r²SCAN+rVV10 run on methylated amorphous SiO2 (a model of SiOCH), with 2.8 Si-CH3 and 1.4 OH per nm², carrying the product of O-H* + Mo(C6H6)2 → O-Mo(C6H6)(C6H6·H)*, reaction Mo(C6H6)(C6H6·H)* + H2 → MoH(C6H6)* + C6H6·H2, 1.45 nm² cell (remark: not checked against measurements; one patch of a glass that a learned potential made; the slab may have a lower form) finished: ΔEr for forming the adsorbed products from the non-interacting reactants = 0.03 eV, ΔE, separated reactants → separated products = 1.12 eV, reaction energy from the separated reactants to the separated products, with the surface annealed = 0.99 eV, E_des of the gaseous product = 1.09 eV
HSE06-D3(BJ)//r²SCAN+rVV10 run on amorphous HfO₂ surface with an OH density of 6.7 nm⁻², reaction ZnEt2 → ZnEt* + Et* (ZnEt2 = diethylzinc), 1.19 nm² cell (remark: not checked against measurements; one patch of a glass that a learned potential made) finished: adsorbed-product state energy with respect to the isolated reactants (with annealing of the surface) = -0.79 eV
r²SCAN+rVV10 run on bare Co(0001), reaction [C4H7O]* + MoCl5 → Cl* + [C4H7O]MoCl4* at a full inhibitor layer of butanal (bound by butanal → C4H7O* + ½ H2; 6.1 per nm²), less one molecule per cell,, 1.47 nm² cell (remark: not checked against measurements; the reference layer relaxed to a lower form) finished: ΔEr for forming the adsorbed products from the non-interacting reactants = -1.55 eV
rev-vdW-DF2//r²SCAN+rVV10 run on amorphous MoO₃ with 4.1 OH/nm² (model of the native oxide on Mo), reaction [C2H5O]* + HfCl4 → Cl* + [C2H5O]HfCl3 at a full inhibitor layer of ethanol (bound by EtOH + OH* → C2H5O* + H2O; 3.4 per nm²), 1.46 nm² cell (remark: not checked against measurements; one patch of a glass that a learned potential made) finished: ΔEr for forming the adsorbed products from the non-interacting reactants = -0.74 eV, ΔE, separated reactants → separated products = 0.05 eV
r²SCAN+rVV10 run on bare TiN(100) surface, reaction [C7H8N]* + MoO2Cl2 → Cl* + [C7H8N]MoO2Cl at a full inhibitor layer of p-toluidine (bound by toluidine → C7H8N* + ½ H2; 5.6 per nm²), less one molecule per cell,, 1.78 nm² cell (remark: not checked against measurements) finished: ΔE, separated reactants → separated products = -0.01 eV
r²SCAN+rVV10 run on β-Si3N4(0001) with 6.0 OH and 6.0 NH per nm², carrying the product of O-H* + Mo(C6H6)2 → O-Mo(C6H6)(C6H6·H)*, reaction Mo(C6H6)(C6H6·H)* + H2 → MoH(C6H6)* + C6H6·H2, 1.50 nm² cell (remark: not checked against measurements; the slab has a lower form) finished: ΔEr for forming the adsorbed products from the non-interacting reactants = 0.34 eV, ΔE, separated reactants → separated products = 0.80 eV, E_des of the gaseous product = 0.47 eV
r²SCAN+rVV10 run on Si0.5Ge0.5(100), with OH on each dimer's Si and H on its Ge, on alternate sides of the row, reaction Ge-H* + Hf(NMe2)4 → Ge-Hf(NMe2)3* + HNMe2 (Hf(NMe2)4 = tetrakis(dimethylamido)hafnium), 1.22 nm² cell (remark: not checked against measurements; one random arrangement of the alloy) finished: ΔEr for forming the adsorbed products from the non-interacting reactants = -1.42 eV, ΔE, separated reactants → separated products = -0.46 eV, reaction energy from the separated reactants to the separated products, with the surface annealed = -0.64 eV, E_des of the gaseous product = 0.96 eV
r²SCAN+rVV10 run on bare Cu(111), reaction [C6H12BO2]* + HfCl4 → Cl* + [C6H12BO2]HfCl3* at a full inhibitor layer of pinacolborane (bound by HBpin → BC6H12O2* + ½ H2; 2.7 per nm²), 1.48 nm² cell (remark: not checked against measurements) finished: ΔEr for forming the adsorbed products from the non-interacting reactants = -0.05 eV
optB88-vdW//r²SCAN+rVV10 run on bare Mo(110) surface, reaction Mo(MeCp)(CO)2(NO) → O* + C8H7MoNO2* (Mo(MeCp)(CO)2(NO) = dicarbonyl(methylcyclopentadienyl)(nitrosyl)molybdenum) at a full inhibitor layer of aniline (bound by aniline → C6H6N* + ½ H2; 2.6 per nm²), 1.54 nm² cell (remark: not checked against measurements; a spectator ligand has slipped on or left its metal; other bonds change too; the inhibitors move aside, over an unknown barrier) finished: ΔEr for forming the adsorbed products from the non-interacting reactants = -1.43 eV
r²SCAN+rVV10 run on disordered RuO2 layer on Ru(0001), with 3.8 OH per nm² (a model of ruthenium's native oxide), reaction [C6H6N]* + MoCl5 → Cl* + [C6H6N]MoCl4 at a full inhibitor layer of aniline (bound by aniline + OH* → C6H6N* + H2O; 3.8 per nm²), 1.57 nm² cell (remark: not checked against measurements; its electronic state is in doubt; one patch of a glass that a learned potential made) finished: ΔE, separated reactants → separated products = -0.01 eV
r²SCAN+rVV10 run on bare W(110) surface, reaction Mo(CO)6 → Mo(CO)6* (between the inhibitors) at a full inhibitor layer of (dimethylamino)dimethyl(octyl)silane (bound by SiMe2(nOct)(NMe2) → SiC11H26N* + CH3*; 1.3 per nm²), 1.48 nm² cell (remark: not checked against measurements; the inhibitors move aside, over an unknown barrier) finished: ΔEr for forming the adsorbed products from the non-interacting reactants = -3.78 eV
RPBE//r²SCAN+rVV10 run on bare Pt(111) surface, reaction Hf(OiPr)4 → Hf(OiPr)3* + OiPr* (Hf(OiPr)4 = tetraisopropoxohafnium), 1.67 nm² cell (remark: not checked against measurements; its electronic state is in doubt) finished: ΔEr for forming the adsorbed products from the non-interacting reactants = 1.72 eV
RPBE//r²SCAN+rVV10 run on bare Ru(0001), reaction MoO2(acac)2 → MoO(acac)2* + O* (MoO2(acac)2 = bis(acetylacetonato)dioxomolybdenum), 1.57 nm² cell (remark: not checked against measurements; other bonds change too) finished: ΔEr for forming the adsorbed products from the non-interacting reactants = 0.27 eV
optB88-vdW//r²SCAN+rVV10 run on amorphous Al₂O₃ surface with an OH density of 7.2 nm⁻², reaction GaCl3 → GaCl2* + Cl* at a full inhibitor layer of aniline (bound by aniline + OH* → C6H6N* + H2O; 4.5 per nm²), 1.11 nm² cell (remark: not checked against measurements; in the adsorbed product the ligand only bridges to the surface; one patch of a glass that a learned potential made; the slab has a lower form) finished: ΔEr for forming the adsorbed products from the non-interacting reactants = 0.04 eV
optB88-vdW//r²SCAN+rVV10 run on H/Si(110) (1 H on each first-layer Si), reaction Si-H* + Ge2H6 → Si-GeH2(GeH3)* + H2, 1.25 nm² cell (remark: not checked against measurements) finished: ΔEr for forming the adsorbed products from the non-interacting reactants = -0.47 eV, ΔE, separated reactants → separated products = -0.40 eV, E_des of the gaseous product = 0.07 eV
optB88-vdW//r²SCAN+rVV10 run on bare C54-TiSi₂(001) slab, reaction C5H7O2* + H2O → Hacac + OH* at a full inhibitor layer of acetylacetone (enol) (bound by Hacac → C5H7O2* + H*; 2.6 per nm²), 1.57 nm² cell (remark: r2SCAN+rVV10 missed its lab check on layers' densities and losses; a structure isn't fully relaxed; the slab has a lower form) finished: ΔEr for forming the adsorbed products from the non-interacting reactants = -0.19 eV, E_des of the gaseous product = 1.75 eV